Computed values

## amorphous MoO$_{3}$ with an OH density of 4.1 nm⁻², as a model of native Mo oxide, reaction MoCl5 → MoCl4* + Cl* at a full inhibitor layer of butylphosphonic acid (bound by BuPO3H2 + OH* → PC4H10O3* + H2O; 3.4 per nm²), in-plane cell area 1.46 nm²
optB88-vdW//r2SCAN+rVV10 results
remark: not checked against measurements; a lower path may exist; a structure isn't fully relaxed; from a constrained structure, not a true saddle; may be too low, as electrons probably enter the slab's coarsely sampled conduction band; one patch of a glass that a learned potential made
transition-state energy relative to the separated reactants: -0.53 eV
surface reaction barrier starting from the adsorbed state: 0.75 eV

## clean W(110), reaction LaCp3 → C15H14La* + H* (by C-H scission; LaCp3 = tris(cyclopentadienyl)lanthanum) at a full inhibitor layer of aniline (bound by aniline → C6H6N* + ½ H2; 2.7 per nm²), less one molecule per cell,, surface cell area 1.48 nm², p = 10 Pa
transition-state theory on rev-vdW-DF2//r2SCAN+rVV10 results
remark: not checked against measurements; with estimated vibrations
k$_{B}$ T² d ln k/dT for the reaction from the adsorbed state at 250 °C: 0.46 eV
base-10 logarithm of the unimolecular rate constant from the adsorbed state in s⁻¹ at 250 °C: 8.7
log10 of the backward rate constant (s⁻¹) at 250 °C: 4.0
log10 of the reaction probability at 250 °C: 0.0

## OH-terminated amorphous HfO$_{2}$ (6.7 OH nm⁻²), reaction O-H* + LaCp3 → O-La(C5H5)2* + CpH (LaCp3 = tris(cyclopentadienyl)lanthanum) at a full inhibitor layer of aniline (bound by aniline + OH* → C6H6N* + H2O; 4.2 per nm²), less one molecule per cell,, in-plane cell area 1.19 nm²
optB88-vdW//r2SCAN+rVV10 results
remark: not checked against measurements; a surface atom is drawn up, over an unknown barrier; one patch of a glass that a learned potential made
final-state energy with products adsorbed, relative to reactants at infinite separation: 0.02 eV
energy of the separated products relative to the separated reactants: -0.11 eV

## clean Ru(0001), reaction RuO4 → RuO3* + O* at a full inhibitor layer of octylphosphonic acid (bound by OctPO3H2 → PC8H18O3* + ½ H2; 5.7 per nm²), less one molecule per cell,, surface cell area 1.57 nm², p = 10 Pa
transition-state theory on rev-vdW-DF2//r2SCAN+rVV10 results
remark: not checked against measurements; a structure isn't fully relaxed; from a constrained structure, not a true saddle; other bonds change too; the adsorbed precursor is ionized, so this holds only at about one per cell; the reference layer relaxed to a lower form; the top may be a constrained point on the way into the layer; with estimated vibrations
log10 of the net turnover frequency in s⁻¹ at 150 °C, neglecting competing reactions: 4.3
log10 of the net turnover frequency in s⁻¹ at 250 °C, neglecting competing reactions: 4.3
log10 of the net turnover frequency in s⁻¹ at 350 °C, neglecting competing reactions: 4.2

## bare Cu(111), HfCl4 adsorbed on a full inhibitor layer of 1-hexene (bound by BuCHCH2 → C6H11* + ½ H2; 2.7 per nm²), 1.48 nm² cell
r2SCAN+rVV10 results
remark: not checked against measurements
E$_{ads}$ of the molecule (negative = bound): -0.63 eV

## clean Mo(110), reaction C4H7O* + H2 → C4H8O + H* at a full inhibitor layer of butanoic acid (bound by nPrCOOH → C4H7O* + O* + ½ H2; 3.9 per nm²), in-plane cell area 1.54 nm²
rev-vdW-DF2//r2SCAN+rVV10 results
remark: r2SCAN+rVV10 missed its lab check on layers' densities and losses; the top comes before the co-reactant splits
surface reaction barrier starting from the adsorbed state: 0.24 eV
transition-state energy relative to the separated reactants: 0.29 eV

## NiAl(110) (clean surface), reaction Ru(tmm)(CO)3 → Ru(tmm)(CO)2* + CO* (Ru(tmm)(CO)3 = tricarbonyl(trimethylenemethane)ruthenium), in-plane cell area 0.92 nm²
rev-vdW-DF2//r2SCAN+rVV10 results
remark: not checked against measurements
reaction energy from the separated reactants to the adsorbed products, with the surface annealed: -1.67 eV

## β-Si3N4(0001) with 6.0 OH and 6.0 NH per nm², carrying the product of O-H* + Ru(PhEt)(Et-chd) → O-Ru(PhEt)(Et-chd·H)*, H2 adsorbed, in-plane cell area 1.50 nm²
transition-state theory on ωB97M-V//r2SCAN+rVV10 results
remark: not checked against measurements; the slab has a lower form
log10 of the rate coefficient for molecular desorption in s⁻¹ at 150 °C: 12.8
log10 of the rate coefficient for molecular desorption in s⁻¹ at 250 °C: 12.8
log10 of the rate coefficient for molecular desorption in s⁻¹ at 350 °C: 12.8
log10 of the rate coefficient for molecular desorption in s⁻¹ at 450 °C: 12.7

## θ-TaN(0001) terminated by a full layer of NH at the next N sites, reaction N-H* + SiMe3(NMe2) → N-SiMe3* + HNMe2 (SiMe3(NMe2) = (dimethylamino)trimethylsilane), in-plane cell area 0.89 nm²
RPBE//r2SCAN+rVV10 results
remark: r2SCAN+rVV10 missed its lab check on barriers; a structure isn't fully relaxed; its electronic state is in doubt
surface reaction barrier starting from the adsorbed state: 3.65 eV
transition-state energy relative to the separated reactants: 4.05 eV

## a-SiO$_{2}$ with a Si-CH$_{3}$ coverage of 4.1 nm⁻², bis(cyclopentadienyl)ruthenium adsorbed, surface cell area 1.45 nm², p = 10 Pa
transition-state theory on optB88-vdW//r2SCAN+rVV10 results
remark: not checked against measurements; one patch of a glass that a learned potential made; the slab may have a lower form
log10(equilibrium coverage) of the molecularly adsorbed species at 250 °C, as a fraction of sites and with reactions neglected: -6.6

## bare TiN(100), reaction [C2H5O]* + Mo(cht)(CO)3 → [C2H5O]Mo(cht)(CO)2* + CO (Mo(cht)(CO)3 = tricarbonyl(cycloheptatriene)molybdenum) at a full inhibitor layer of ethanol (bound by EtOH → C2H5O* + ½ H2; 6.7 per nm²), 1.78 nm² cell
optB88-vdW//r2SCAN+rVV10 results
remark: not checked against measurements; from a constrained structure, not a true saddle; its electronic state is in doubt
surface reaction barrier starting from the adsorbed state: 4.90 eV

## 2×1-reconstructed Ge(100) with both atoms of each dimer terminated by one H apiece, MoOCl4 adsorbed, surface cell area 1.28 nm², p = 10 Pa
transition-state theory on HSE06-D3(BJ)//r2SCAN+rVV10 results
remark: not checked against measurements; an electron probably moves on adsorption; its electronic state is in doubt
log10(equilibrium coverage) of the molecularly adsorbed species at 250 °C, as a fraction of sites and with reactions neglected: -1.7

## silicon (100)-(2×1) surface in which every dimer carries one OH group and one hydrogen atom (OH always on the same side of the row), reaction Si-H* + MoCl5 → Si-Cl* + MoHCl4 at a full inhibitor layer of (dimethylamino)trimethylsilane (bound by SiMe3(NMe2) + H* → SiC3H9* + C2H7N; 3.4 per nm²), in-plane cell area 1.18 nm²
r2SCAN+rVV10 results
remark: not checked against measurements; from a constrained structure, not a true saddle
transition-state energy relative to the separated reactants: 3.25 eV
surface reaction barrier starting from the adsorbed state: 3.91 eV
transition-state energy difference between the inhibited and uninhibited surfaces (inhibited − uninhibited, each at its best site): 3.66 eV

## amorphous Si2N2O with 1.7 NH2, 3.4 OH and 3.4 NH per nm², reaction O-[C3H9Si]* + Ru(EtCp)2 → O-Ru(EtCp)* + [C3H9Si]EtCp (Ru(EtCp)2 = bis(ethylcyclopentadienyl)ruthenium) at a full inhibitor layer of (dimethylamino)trimethylsilane (bound by SiMe3(NMe2) + H* → SiC3H9* + C2H7N; 2.5 per nm²), less one molecule per cell,, 1.18 nm² cell
r2SCAN+rVV10 results
remark: not checked against measurements; its edge-sharing tetrahedra may be unusually reactive; one patch of a glass that a learned potential made; the slab has a lower form
final-state energy with products adsorbed, relative to reactants at infinite separation: 3.02 eV
energy of the separated products relative to the separated reactants: 3.54 eV

## amorphous Al2O3 with 7.2 OH per nm², bis(acetylacetonato)dioxomolybdenum adsorbed on a full inhibitor layer of bis(dimethylamino)dimethylsilane (bound by SiMe2(NMe2)2 + H* → SiC4H12N* + C2H7N; 1.8 per nm²), 1.11 nm² cell, gas at 10 Pa
transition-state theory on rev-vdW-DF2//r2SCAN+rVV10 results
remark: not checked against measurements; crowded by its periodic images; one patch of a glass that a learned potential made; the slab has a lower form; with estimated vibrations
log10(equilibrium coverage) of the molecularly adsorbed species at 250 °C, as a fraction of sites and with reactions neglected: -9.0

## hydroxylated rutile SnO2(110), with 4.7 terminal OH and 4.7 bridging OH per nm², reaction O-H* + MoO2Cl2 → O-MoO2Cl* + HCl at a full inhibitor layer of (dimethylamino)trimethylsilane (bound by SiMe3(NMe2) + H* → SiC3H9* + C2H7N; 2.3 per nm²), 1.29 nm² cell
rev-vdW-DF2//r2SCAN+rVV10 results
remark: not checked against measurements; sensitive to the slab's thickness
energy of the separated products relative to the separated reactants: 1.21 eV

## Si$_{0.5}$Ge$_{0.5}$(100)(2×1) at 1 ML H coverage (one H on each dimer atom), reaction Si-H* + Ru(EtCp)2 → Si-Ru(EtCp)* + EtCpH (Ru(EtCp)2 = bis(ethylcyclopentadienyl)ruthenium), surface cell area 1.22 nm², p = 10 Pa
transition-state theory on rev-vdW-DF2//r2SCAN+rVV10 results
remark: this method missed its lab check on sticking probabilities; a lower path may exist; one random arrangement of the alloy; with estimated vibrations
log10 of the net turnover frequency in s⁻¹ at 150 °C, neglecting competing reactions: -20.4
log10 of the net turnover frequency in s⁻¹ at 250 °C, neglecting competing reactions: -15.6
log10 of the net turnover frequency in s⁻¹ at 350 °C, neglecting competing reactions: -12.3
log10 of the net turnover frequency in s⁻¹ at 450 °C, neglecting competing reactions: -10.0

## a-TiO$_{2}$ (4.1 OH nm⁻²) bearing O-Ru(cymene)(chd·H)* from O-H* + Ru(cymene)(chd) → O-Ru(cymene)(chd·H)*, reaction Ru(cymene)(chd·H)* + H2 → RuH(cymene)* + chd·H2, surface cell area 1.46 nm², p = 10 Pa
transition-state theory on HSE06-D3(BJ)//r2SCAN+rVV10 results
remark: not checked against measurements; a lower path may exist; an approximate top, which may be no true saddle; one patch of a glass that a learned potential made
k$_{B}$ T² d ln k/dT for the reaction from the adsorbed state at 250 °C: 0.96 eV
base-10 logarithm of the unimolecular rate constant from the adsorbed state in s⁻¹ at 250 °C: 1.3
log10 of the backward rate constant (s⁻¹) at 250 °C: 5.8
log10 of the reaction probability at 250 °C: -11.6

## clean Rh(111), reaction [C6H5N]H* + Hf(NMe2)4 → [C6H5N]Hf(NMe2)3* + HNMe2 (Hf(NMe2)4 = tetrakis(dimethylamido)hafnium) at a full inhibitor layer of aniline (bound by aniline → C6H6N* + ½ H2; 3.0 per nm²), in-plane cell area 0.99 nm²
optB88-vdW//r2SCAN+rVV10 results
remark: not checked against measurements; its electronic state is in doubt; r2SCAN+rVV10's magnetism here may be an artefact
transition-state energy relative to the separated reactants: -0.63 eV
surface reaction barrier starting from the adsorbed state: 0.70 eV
final-state energy with products adsorbed, relative to reactants at infinite separation: -1.36 eV
energy of the separated products relative to the separated reactants: -0.63 eV

## TiN(111) with a monolayer of O occupying the next N sites and an H:O ratio of 1:3 in that layer, versus amorphous SiO$_{2}$ with 4.1 OH per nm², initial uptake of (benzene)(1,3-cyclohexadiene)ruthenium with no inhibitor, precursor partial pressure 10 Pa
transition-state theory on r2SCAN+rVV10 (no better than guessing on published processes) results
remark: this method missed its lab check on sticking probabilities; first steps on ideal surfaces, not a film's selectivity; one patch of a glass that a learned potential made; the limits are for a further step that takes 1 s or no time; the slab has a lower form; this approach missed its lab check on selectivity; uptake on SiO2 may be too low; uptake on oxidised TiN may be too low
lower limit of log10 of the uptake rate on oxidized TiN over that on SiO$_{2}$ at 150 °C: -12.0
lower limit of log10 of the uptake rate on oxidized TiN over that on SiO$_{2}$ at 250 °C: -12.1
lower limit of log10 of the uptake rate on oxidized TiN over that on SiO$_{2}$ at 350 °C: -12.2
upper limit of the base-10 logarithm of the uptake rate on oxidised TiN relative to SiO$_{2}$ at 150 °C: -9.3
upper limit of the base-10 logarithm of the uptake rate on oxidised TiN relative to SiO$_{2}$ at 250 °C: -4.2
upper limit of the base-10 logarithm of the uptake rate on oxidised TiN relative to SiO$_{2}$ at 350 °C: -1.1

## OH/H$_{2}$O-terminated GaN(0001), with OH on 3/4 and H$_{2}$O on 1/4 of the topmost Ga atoms, reaction O-H* + HfCl4 → O-HfCl3* + HCl, surface cell area 1.05 nm², p = 10 Pa
transition-state theory on optB88-vdW//r2SCAN+rVV10 results
remark: not checked against measurements; other bonds change too; the polar slab has an unscreened field; the slab has a lower form
activation energy from the local Arrhenius slope for gaseous product desorption at 250 °C: 0.31 eV
decadic logarithm of the rate constant for release of the gaseous product from the surface in s⁻¹ at 250 °C: 11.5

## clean Co(0001), reaction [C5H7O2]* + CoCp(CO)2 → [C5H7O2]Co(C5H5)(CO)* + CO (CoCp(CO)2 = dicarbonyl(cyclopentadienyl)cobalt) at a full inhibitor layer of acetylacetone (enol) (bound by Hacac → C5H7O2* + ½ H2; 2.7 per nm²), in-plane cell area 1.47 nm²
r2SCAN+rVV10 results
remark: not checked against measurements
final-state energy with products adsorbed, relative to reactants at infinite separation: 1.68 eV
energy of the separated products relative to the separated reactants: 1.78 eV

## TiC(100) (clean surface), bis(cyclopentadienyl)ruthenium adsorbed, surface cell area 1.21 nm², p = 10 Pa
transition-state theory on optB88-vdW//r2SCAN+rVV10 results
remark: not checked against measurements
log10(equilibrium coverage) of the molecularly adsorbed species at 250 °C, as a fraction of sites and with reactions neglected: -6.1

## disordered RuO2 layer on Ru(0001), with 3.8 OH per nm² (a model of ruthenium's native oxide), tetrakis(ethylmethylamido)hafnium adsorbed, 1.57 nm² cell
r2SCAN+rVV10 results
remark: a lower, reacted state exists; includes a change of the surface's moments; includes a rearrangement of the surface; one patch of a glass that a learned potential made
Δμ$_{z}$ of the cell on adsorption, with z along the outward normal and positive meaning positive end outward: 0.86 e Å
change in work function upon adsorption: -0.99 eV
vibrational zero-point term in the adsorption energy: 0.05 eV
entropy change on adsorption (harmonic approximation, 250 °C, 1 bar): -276 J/(mol K)

## pristine W-terminated WC(0001) surface, tricarbonyl(trimethylenemethane)ruthenium adsorbed on a full inhibitor layer of (dimethylamino)trimethylsilane (bound by SiMe3(NMe2) → SiC4H12N* + CH3*; 1.1 per nm²), in-plane cell area 0.88 nm²
optB88-vdW//r2SCAN+rVV10 results
remark: not checked against measurements
E$_{ads}$ of the molecule (negative = bound): -3.14 eV

## AlN(0001), with NH2 on three in four of the top Al atoms and NH3 on the rest, carrying the product of N-H* + MoCp2H2 → N-MoH2(C5H5)* + CpH, reaction MoH2(C5H5)* + H2 → MoH3* + CpH, 1.00 nm² cell, gas at 10 Pa
transition-state theory on optB88-vdW//r2SCAN+rVV10 results
remark: not checked against measurements; the polar slab has an unscreened field; the precursor's own reaction is doubtful
activation energy from the local Arrhenius slope for gaseous product desorption at 250 °C: 2.37 eV
decadic logarithm of the rate constant for release of the gaseous product from the surface in s⁻¹ at 250 °C: -3.6